{"compound": "CaMgAl", "space_group": "P6̄2m", "system": "(101̄0)-oriented surface, 13.5 Å film", "method": "HSE03", "calculated band gap [eV]": 0.00}
{"compound": "Au₃Sn₄", "system": "(100) film, about 8 Å thick (on the ordered crystal's own axes), with Bi for the outermost Sn", "method": "hybrid DFT (HSE06)", "calculated band gap [eV]": 0.00}
{"compound": "ScTeI", "space_group": "P3m1", "method": "vdW-DF3-opt2", "calculated band gap [eV]": 1.25}
{"compound": "TiPdZnAl", "space_group": "F-43m", "system": "(110) surface, 6.5 Å film", "method": "DFT (r2SCAN)", "calculated band gap [eV]": 0.00}
{"compound": "La₂Ni₃PtGe₄", "space_group": "P4̄m2", "method": "HISS", "calculated band gap [eV]": 0.00}
{"compound": "Mn₂AlSi", "space_group": "I4/mmm", "system": "(100)-oriented surface, 7.5 Å film", "method": "r2SCAN+rVV10", "calculated band gap [eV]": 0.00}
{"compound": "Pt4Pd3", "space_group": "Immm", "system": "(010) surface, 7.8 Å film", "method": "hybrid DFT (HSE06)", "calculated band gap [eV]": 0.00}
{"compound": "MgHf₂Ni₂", "space_group": "P4/mbm", "system": "(100)-oriented surface, 14.4 Å film", "method": "hybrid DFT (HSE06)", "calculated band gap [eV]": 0.00}